A surface C atom (bonded to 3 H, and to O of the adsorbate; 0.9 Å above the adsorbate-free surface's top heavy atom) beside reacted O2 (turned into CH3O2 (with CH3 from the slab, on Si)) on α-cristobalite SiO2(101) with 4.9 Si-CH3 per nm² (coverage 0.61 per nm²) was studied in PBEsol ΔSCF on r2SCAN+rVV10 geometries (remark: its lab check passed, but had no case like this; other products may be lower), where its C 1s core-electron binding energy (CEBE) from the adsorbate-free substrate's vacuum level on a scale anchored to one measured line equals 291.43 eV.